Simulation summary

compound, symmetry, system, method, remark, result
monoclinic LiRuO₃ (lithium ruthenium oxide), P2₁/m, -, MACE-MPA-0 (machine-learned potential), doubtful: it relaxed to a cell whose proportions differ from the given one's by over 8%, modulus of rigidity (Hill average) 20.66 GPa; Hill Young's modulus E_H 56.13 GPa; ν_VRH 0.358; v_L (polycrystal) 4.772 km s⁻¹; polycrystalline transverse sound velocity 2.242 km s⁻¹; elastic-constant Debye temperature T_D 322.8 K
monoclinic Zr₅SnSb₂ (zirconium tin antimonide), C2/c, "Zn_Sn center, 1 in 4", DFT (r2SCAN), -, a-axis length 12.53 angstrom; cell parameter along the b axis 11.20 angstrom; length of lattice vector c 5.626 angstrom; avg. dopant–NN distance (10 neighbors) 2.891 angstrom; atomic volume change ΔΩ/Ω_0 -1.192 %
tetragonal BaCu₂Sb₂ (barium copper antimonide), P4/nmm, "v_Ba[0] center, 30-atom cell, from the pure elements", DFT (r2SCAN), -, formation enthalpy 4.05 eV
MgCdZnS3, P63mc, -, DFT-PBEsol, -, electron effective mass 0.17 m_e